compound	symmetry	functional	result
Ra2SnO4	I4/mmm	HSE06	computed least direct gap 4.22 eV; computed band gap with spin-orbit coupling 3.79 eV
GeSeCl2	Pna21	HSE06	computed least direct gap 4.12 eV; computed band gap with spin-orbit coupling 4.05 eV; density 2.48 g/cm³; energy above competing phases 7 meV/atom